DFT results

Formula, Case, Theory, Remark, Bader charge of Ag (at the start of migration) [e], Net spin moment (at the start of migration) [μB], Distance from Ag to its nearest atom (at the start of migration) [Å], Strain energy of the glass (at the start of migration) [eV]
an extra Ag atom in amorphous HfO2, "charge 0, mean over cells", DFT (r2SCAN), a learned potential made the glass, 0.17, 1, 2.31, 0.72